Simulation summary

Within PBEsol on HSE06 geometries, N on Ge's site next to interstitial O in diamond-cubic Ge (space group Fd-3m) (at the measured lattice, charge 0, spin 1/2, about C1 symmetry, nucleus: Ge with 4 Ge at 2.45 Å, 6.17 Å from the atom with the most spin) (remark: the isotropic part lacks core polarization) is found to have an isotropic hyperfine coupling A_iso of the ⁷³Ge nucleus of -12.3 MHz and an anisotropic ⁷³Ge hyperfine coupling constant b (A∥ = a + 2b) of -0.91 MHz.
Within DD-PBE0 on HSE06 geometries, an Al-on-Ge substitution complexed with an Al-on-Ge substitution (Al_Ge–Al_Ge) in hexagonal GeO₂ (charge -1, spin 1/2, about C1 symmetry, nucleus: Ge with 4 O at 1.70 to 1.75 Å, 4.35 Å from the atom with the most spin) (remark: the isotropic part lacks core polarization) is found to have an isotropic hyperfine coupling A_iso of the ⁷³Ge nucleus of 0.51 MHz and an anisotropic ⁷³Ge hyperfine coupling constant b (A∥ = a + 2b) of -0.03 MHz.